First-principles data

Calculations on Pd2PtAg2 [R-3m] with r2SCAN meta-GGA yield an E_form of -0.03 eV per atom.
With r2SCAN+rVV10, we obtain for Sn3As4 (tin arsenide) [#215] an average Bader volume of Sn of 25.2 Å3 and an average Bader volume of As of 29.3 Å3.
With r2SCAN+rVV10, we obtain for NaPmTe2 (sodium promethium telluride) [#166] an atomic volume of 32.4 Å3/atom.
With HSE06 hybrid DFT, we obtain for AlTaS4 (aluminum tantalum sulfide) [#10] a calculated band gap of 0.57 eV.